First-principles data

Within DFT (r2SCAN), 45.8Ta2O5-47.3HfO2-6.9Al2O3 glass (mol%) (remark: a learned potential made the glass) is found to have a static dielectric constant of 17.4.
Within DFT (r2SCAN), 62.3ZnO-15Al2O3-18GeO2-4.8In2O3 glass (mol%) (remark: a learned potential made the glass) is found to have a static dielectric constant of 11.3.
amorphous Hf90Si10 oxide was studied in DFT (r2SCAN) (remark: a learned potential made the glass), where its static dielectric constant equals 17.3.
Within DFT (r2SCAN), Si0.93Al0.07O0.587N0.919 glass (remark: a learned potential made the glass) is found to have a static dielectric constant of 7.43.
43.9Al2O3-44.6MgO-11.5SiO2 glass (mol%) was studied in DFT (r2SCAN) (remark: a learned potential made the glass), where its static dielectric constant equals 10.0.
91.2HfO2-3.6Ta2O5-5.2SiO2 glass (mol%) was studied in DFT (r2SCAN) (remark: a learned potential made the glass), where its static dielectric constant equals 18.7.
Within DFT (r2SCAN), amorphous Hf57Sr43 oxide (remark: a learned potential made the glass) is found to have a static dielectric constant of 15.5.
Ge21Se47S20Te12 glass was studied in DFT (r2SCAN) (remark: a learned potential made the glass), where its static dielectric constant equals 9.97.